We ran r2SCAN+U on Ca4U2O9 (space group No. 165) and found that its ΔE_hull is 35 meV/atom and its ρ is 5.78 g/cc.